First-principles data

Compound  Symmetry  System  Functional  Remark  Surface energy σ [J/m^2]
Y$_{4}$IrIn (331)  F-43m  -  r2SCAN meta-GGA  -  1.17
Hf$_{6}$In$_{2}$N (211)  Fm-3m  -  r2SCAN meta-GGA  -  1.91
RhSbTe (110)  P2$_{1}$3  -  r2SCAN meta-GGA  -  1.11
Zr4Al2S  I-42d  (112) surface  r2SCAN meta-GGA  -  1.45
Ce3Sn5  Cmcm  (111) surface  r2SCAN meta-GGA  -  0.62
epsilon-VO(PO4)  Cc  (111) surface  r2SCAN meta-GGA  may be polar  0.73
Cu$_{2}$ZnSiSe$_{2}$S$_{2}$ (010)  P1  -  r2SCAN meta-GGA  -  0.49
TaNb$_{2}$C$_{2}$ (01-18)  R-3m  -  r2SCAN meta-GGA  -  2.39